Task: estimate the GGA-PBEsol result for N_O in plutonium oxyfluoride (PuOF) [P4/nmm] (1 of 8 replaced).
Answer: cell parameter a 3.898 Å, c lattice constant 5.633 Å, average distance from the impurity site to the 4 nearest atoms 2.243 Å and relative variation of the volume per atom -0.736 %

Task: estimate the r²SCAN result for Cd_Al (site 1 of 3) in ordered In₀.₂₅Ga₀.₃₇₅Al₀.₃₇₅N [R3m] (with 11.1% cadmium).
Answer: cell parameter a 3.038 Å, c lattice constant 59.86 Å, average distance from the impurity site to the 6 nearest atoms 2.265 Å and relative variation of the volume per atom 2.238 %

Q: What does GGA-PBEsol give for Pb substituting for Si in orthorhombic PtSi [Pnma] (6.25% Pb)?
A: The cell parameter a is 5.673 Å, the b lattice parameter is 3.616 Å, the c lattice constant is 5.969 Å, the average distance from the impurity site to the 8 nearest atoms is 2.796 Å and the relative variation of the volume per atom is 2.779 %.

Task: estimate the r²SCAN result for Co_Mo in copper(II) molybdate-III (1 of 4 replaced) (remark: not the ground state).
Answer: cell parameter a 4.595 Å, b lattice parameter 4.833 Å, c lattice constant 5.720 Å, average distance from the impurity site to the 6 nearest atoms 1.868 Å and relative variation of the volume per atom -5.550 %

Q: What does r²SCAN give for In_Ge in germania (GeO₂) [Pnma] (1 of 8 replaced)?
A: The cell parameter a is 4.890 Å, the b lattice parameter is 3.697 Å, the c lattice constant is 8.259 Å, the average distance from the impurity site to the 5 nearest atoms is 2.089 Å and the relative variation of the volume per atom is 3.308 %.

Task: estimate the GGA-PBEsol result for Mn2Ag2AsS6 [C2/m] (remark: not the ground state).
Answer: cell parameter a 5.946 Å, b lattice parameter 10.01 Å, c lattice constant 7.150 Å, density ρ 4.697 g/cc, ⟨d_NN⟩ 2.291 Å and β angle of the conventional unit cell 100.1 °

Task: estimate the r²SCAN result for Se substituting for F (2-fold site) in PdAgF4 [C2/c] (1 in 16).
Answer: cell parameter a 7.212 Å, b lattice parameter 10.99 Å, c lattice constant 5.686 Å, average distance from the impurity site to the 2 nearest atoms 2.369 Å and relative variation of the volume per atom 7.921 %

Q: What does r²SCAN give for Mn₃Co₃Si₂ [R3m]?
A: The cell parameter a is 4.024 Å, the c lattice constant is 19.96 Å, the density ρ is 7.079 g/cc, the ⟨d_NN⟩ is 2.417 Å and the minimum interatomic distance is 2.361 Å.